Compound & Space group & Theory & Remark & Result \\
\hline
Mn3IrP & P-4m2 & PBEsol & doubtful: it includes the strain energy of another functional's geometry & formation energy 0.27 eV/atom \\
YAlInN$_3$ & P3m1, trigonal & PBEsol & - & hole mass (harmonic mean over directions) 0.711 m_e; shear modulus (Hill average) 93.93 GPa; Young's modulus (Hill average) 242.1 GPa; elastic constant C11 330.4 GPa; elastic constant C12 142.1 GPa \\